Calculated properties

Crystal & Space group & Theory & Result \\
\hline
Ti$_{2}$MoZn & Fm$\bar{3}$m & DFT (r2SCAN) & unscreened plasma energy of free electrons 4.30 eV; lowest plasmon 9.57 eV; plasmonic quality −ε1/ε2 at 633 nm 0.35; sunlight absorbed by an opaque piece 38 %; daylight through a 10 nm film 21 %; mean interband ε2 from 800 to 2500 nm 40 \\
dipotassium dodecafluorododecaborate & C2/c & DFT (r2SCAN) & elastic constant (C44) 5.7 GPa; elastic constant (C55) 8.8 GPa; elastic constant (C66) 8.8 GPa; elastic constant (C15) -3.4 GPa; elastic constant (C25) -2.1 GPa; elastic constant (C35) -5.1 GPa \\
La$_{3}$NiSn & P6$_{3}$/mmc & DFT (r2SCAN) & unscreened plasma energy of free electrons 2.84 eV; least unscreened plasma energy over polarisations 2.22 eV; lowest plasmon 11.31 eV; plasmonic quality −ε1/ε2 at 633 nm 0.12; sunlight absorbed by an opaque piece 43 %; daylight through a 10 nm film 25 % \\
Ca$_{3}$Co$_{2}$Ge$_{4}$ & C2/m & DFT (r2SCAN) & volume 19.7 Å³/atom \\
Li$_{2}$CaNpSe$_{4}$ & P2/m & DFT (r2SCAN) & nearest neighbours (Np–Se) 2.78 Å; nearest neighbours (Li–Se) 2.79 Å; nearest neighbours (Ca–Se) 2.92 Å \\
FeInAlF$_{6}$ & C2 & r2SCAN+U & field gradient Vzz (Al) 0.27 ×10²¹ V/m²; field gradient's asymmetry (Al) 0.18; quadrupole coupling size (Al) 0.948 MHz; highest NQR line (Al) 0.283 MHz \\
Y$_{4}$Cu$_{3}$O$_{4}$S$_{4}$ & I$\bar{4}$2m & DFT (r2SCAN) & permittivity at 633 nm (ε1) 5.4; permittivity at 633 nm (ε2) 2.2 \\
Hf$_{5}$TaN$_{6}$ & C2/m & DFT (r2SCAN) & field gradient Vzz (Ta) -2.01 ×10²¹ V/m²; field gradient's asymmetry (Ta) 0.26; quadrupole coupling size (Ta) 154 MHz; highest NQR line (Ta) 32.8 MHz \\